PBEsol gives MoHfC2 (space group P-3m1) a N(E) within ~0.2 eV of EF of 0.395 states/eV per atom, a ⟨vF⟩ of 3.333 10⁵ m/s, a modulus of rigidity (Hill average) of 156.2 GPa, a VRH Young's modulus of 394.9 GPa, an elastic constant C11 of 479.7 GPa and an elastic constant C12 of 125.9 GPa.
PET-OMAD-S (machine-learned potential) gives β-Li3N a K0 of 70 GPa.